Calculated properties

| Crystal | Space group | Case | Functional | Remark | E_form [eV] |
|---|---|---|---|---|---|
| MoMnGaN | No. 164 | neutral Mn antisite on the Ga site, pure-element reservoirs, 32-atom supercell | AM05 | doubtful: it includes the strain energy of another functional's geometry | 0.94 |
| Ra2YOsO6 | No. 139 | neutral Ra vacancy, pure-element reservoirs, 40-atom supercell | r²SCAN+rVV10 | not the ground state | 6.75 |
| Pb3Zn2S5 | No. 12 | neutral H interstitial defect, pure-element reservoirs, 30-atom supercell | LDA | doubtful: it includes the strain energy of another functional's geometry | 0.37 |
| ScZrSnC | P-6m2 | neutral Sc-on-Zr antisite, 32-atom cell, from the pure elements | PET-OMAD-S (machine-learned potential) | - | 0.31 |
| CaLaAuSn | No. 216 | neutral Au antisite on the Ca site, pure-element reservoirs, 32-atom supercell | r²SCAN | - | 1.38 |
| In2GaBP4 | No. 6 | neutral Ga antisite on the In site (site 1 of 2), pure-element reservoirs, 32-atom supercell | SevenNet-l3i5 (machine-learned potential) | - | -0.65 |
| Nb5W2 | I4/mmm | neutral W vacancy, 35-atom cell, W-rich | HSE06 | doubtful: it includes the strain energy of another functional's geometry | 4.12 |
| Ti5NbCN5 | No. 156 | neutral C vacancy, pure-element reservoirs, 48-atom supercell | r²SCAN+SOC | doubtful: it includes the strain energy of another functional's geometry | 1.43 |
| BaCo2P2O8 | P-3 | neutral P vacancy, 39-atom cell, from the pure elements | r²SCAN | - | 10.42 |
| WRuCo2 | No. 123 | neutral W antisite on the Ru site, pure-element reservoirs, 32-atom supercell | GGA-PBEsol | - | 0.58 |
| CaLa2Si2 | No. 127 | neutral B interstitial defect, pure-element reservoirs, 30-atom supercell | r²SCAN+SOC | - | 1.29 |
| TmPtP | No. 187 | neutral P antisite on the Pt site, pure-element reservoirs, 24-atom supercell | GGA-PBEsol | - | 1.21 |